First-principles data

PrMg2Ni7Al2 [R-3m] by DFT (r2SCAN) => enthalpy of formation -0.3 eV atom⁻¹
Ca3Fe2Re2O12 [P1] by DFT (r2SCAN) => enthalpy of formation -2.3 eV atom⁻¹
Mo16CoNi31 [Fmm2, no. 42] by DFT (r2SCAN) => enthalpy of formation 0.0 eV atom⁻¹
Ba2AsO3N [Pnma, no. 62] by DFT (r2SCAN) => enthalpy of formation -2.1 eV atom⁻¹
AuIn31Sn16S16 [P1, no. 1] by r2SCAN+rVV10 => enthalpy of formation -0.3 eV atom⁻¹
BiSb7Te12 [C2/m, no. 12] by DFT (r2SCAN) => enthalpy of formation -0.1 eV atom⁻¹
Cs2SiB4O9 [C2] by DFT (r2SCAN) => enthalpy of formation -2.7 eV atom⁻¹
Sb3AsSe6 [P21/m, no. 11] by HSE06+D3 => enthalpy of formation -0.2 eV atom⁻¹
Ag24Sb7AsS32 [Cm, no. 8] by r2SCANh => enthalpy of formation -0.2 eV atom⁻¹
Ca7CrSi8Te8O48 [C2, no. 5] by r2SCANh => enthalpy of formation -2.3 eV atom⁻¹
FeAlO3 [R-3, no. 148] by hybrid DFT (HSE06) => enthalpy of formation -2.4 eV atom⁻¹
CdZn2O3 [Cc, no. 9] by DFT (r2SCAN) => enthalpy of formation -1.5 eV atom⁻¹
V5S4 [I4/m, no. 87] by DFT (LDA) => enthalpy of formation -1.1 eV atom⁻¹
Co3Ni [P63/mmc, no. 194] by DFT (r2SCAN) => enthalpy of formation 0.0 eV atom⁻¹
SrCa2O3 [P-3m1, no. 164] by DFT (r2SCAN) => enthalpy of formation -3.1 eV atom⁻¹
HfRh31 [Pm-3m] by DFT (r2SCAN) => enthalpy of formation -0.1 eV atom⁻¹